Compound & Theory & Remark & d$_{TS}$(Ir-C), breaking bond [angstrom] & Transition-state imaginary-mode wavenumber with immobile slab atoms, sign dropped [cm⁻¹] & Total net Bader charge of the adsorbed species in the TS geometry [e] & E$_{ZPE}$(TS) − E$_{ZPE}$(IS) [eV] \\
\hline
splitting of IrO(CH$_{2}$CHCH$_{2}$)* into co-products IrO* and CH$_{2}$CHCH$_{2}$* on the (100) face of iridium & rev-vdW-DF2 & DFT didn't follow the whole path & 3.17 & 173 & -0.72 & -0.04 \\